* amorphous HfO2 surface with an OH density of 6.7 nm⁻², reaction C6H9* + H2O → BuCCH + OH* at a full inhibitor layer of 1-hexyne (bound by BuCCH + OH* → C6H9* + H2O; 5.0 per nm²), 1.19 nm² supercell, gas pressure 10 Pa: transition-state theory on optB88-vdW//r2SCAN+rVV10 (remark: r2SCAN+rVV10 missed its lab check on layers' densities and losses; one patch of a glass that a learned potential made; other bonds change too; the reference surface relaxed to a lower form) Arrhenius activation energy Ea with the adsorbed state as initial state, T = 250 °C 0.61 eV, log10(k/s⁻¹) from the adsorbed state at 250 °C 7.4, log10 of the backward rate constant (s⁻¹) at 250 °C 4.5, log10 γ (γ = reaction probability per collision) at 250 °C -1.7
* clean W(110), reaction MoOCl4 → MoOCl3* + Cl* at a full inhibitor layer of butanethiol (bound by BuSH → C4H9S* + ½ H2; 6.1 per nm²), 1.48 nm² supercell, gas pressure 10 Pa: transition-state theory on r2SCAN+rVV10 (remark: not checked against measurements; each molecule is taken to wait as the bound ion; from a constrained structure, not a true saddle; the adsorbed precursor is ionized, so this holds only at about one per cell; the inhibitors move aside, over an unknown barrier; the top may be a constrained point on the way into the layer; with estimated vibrations) Arrhenius activation energy Ea with the adsorbed state as initial state, T = 400 °C 2.36 eV, log10 of the prefactor of the reaction from the adsorbed state in s⁻¹ at 400 °C 12.2, log10(k/s⁻¹) from the adsorbed state at 400 °C -5.5, lg(rf / s⁻¹) per site, reverse reaction excluded, T = 400 °C -5.7